{"compound": "Li2SnS2Se", "space_group": "Cmc21", "method": "DFT-PBEsol", "softest optical mode frequency at q = 0 (negative if unstable) [cm^-1]": 48.28}
{"compound": "Co2PtNi", "space_group": "P4/mmm", "system": "biaxially strained by -2.4% in the (001) plane", "method": "OFR2", "DOS within ~0.2 eV of EF [states/eV per atom]": 0.816, "average Fermi velocity [10⁵ m/s]": 3.885, "DOS spin polarization near EF [%]": -55.84, "maximum site-projected spin moment [μB]": 1.813}
{"compound": "PbSn4Se5", "space_group": "R-3m", "method": "DFT-r2SCAN", "calculated band gap [eV]": 0.0}
{"compound": "Ti2Ru5", "space_group": "R-3m", "method": "DFT-r2SCAN", "calculated density [g/cm³]": 9.908, "average distance from each atom to its closest neighbor [angstrom]": 2.583, "unit cell dimension a [angstrom]": 2.819, "unit-cell parameter c [angstrom]": 43.92, "average Ti-site bond length (12 nearest neighbors) [angstrom]": 2.704}
{"compound": "C9H5F3MoO3", "space_group": "P1", "system": "under 4 GPa", "method": "r²SCAN+D3(BJ)-ATM", "remark": "doubtful", "conduction-band effective mass [m₀]": 7.30}
{"compound": "Sr2Ti3O8", "space_group": "C2/m", "method": "GW (G0W0 from PBEsol)", "calculated band gap [eV]": 4.9}
{"compound": "CsCl-type cobalt monosilicide", "method": "MS2", "net magnetization [Bohr magnetons per atom]": 0.5}
{"compound": "half-Heusler TiPtGe", "space_group": "F-43m", "system": "[110] axis strained uniaxially by -0.75%", "method": "DFT-HSE06", "calculated lowest direct bandgap [eV]": 2.550, "direction-averaged hole mass mh (harmonic mean) [m₀]": 0.634, "strain-induced change in total energy [meV per atom]": 0.609, "stress along the uniaxial loading direction (positive for tension) [GPa]": -1.485}